With rev-vdW-DF2, we obtain for a neutral Sn-on-Ni antisite in Ni3Sn7 (space group Im-3m) (40-atom cell, Sn-rich) (remark: doubtful: it includes the strain energy of another functional's geometry) a ΔEf of 2.5 eV.